Computed values

| crystal | space group | case | theory | remark | segregation energy (on the site nearest the fault plane, negative if bound) [eV] |
|---|---|---|---|---|---|
| Cu | Fm-3m, No. 225 | substitutional Li on the Cu site at the maximum of the generalized stacking fault energy (GSFE) curve for 1/6[11-2] slip on the (111) plane | PBEsol on r²SCAN geometries | not checked against measurements | -0.034 |